Simulation summary

monoclinic ordered SnS0.25Se0.5Te0.25 (#6), two-dimensional crystal, 2 layers | rev-vdW-DF2 | mean electron mass 0.17 m_e